Simulation summary

According to HSE06 (relaxed in HSE06), two H sitting in one O vacancy of amorphous In-Ga-Zn oxide having In:Ga:Zn = 1:1:4 (5 sampled electron trap sites, EF at the CBM) (remark: a learned potential made the glass; not checked against measurements) has a share of sites whose stable charge is +2 of 100 %.

At the ωB97X-D3(BJ) level, the transition state of the gas-phase ligand exchange GaF3 + BH3 → GaHF2 + BH2F (singlet path, step 2 of 2) shows a magnitude of the imaginary frequency of 189 cm-1, a Ga-B distance (additional bond between the two reactants) of 2.58 Å, a Ga-B Mayer bond order (additional bond between the two reactants) of 0.17 and a total Hirshfeld charge on the first reactant's atoms of -0.06 e.

According to PBEsol, rutile TiO2 with 2 V for Ti and 2 N for O in 8 formula units (lowest arrangement found, stress-free, space group P1, the ideal rutile cell's axes a ≤ b) (remark: the same calculation in PBEsol on the r2SCAN+rVV10 structure missed its lab check) has an optical permittivity along a of 8.01, an optical permittivity along b of 7.87 and an optical permittivity along c of 8.91.

According to CCSD(T)//ωB97X-D3(BJ), cleavage of the CBrI–Br bond in gas-phase CBr2I (remark: not checked against measurements) has a bond dissociation energy at 0 K of 2.30 eV.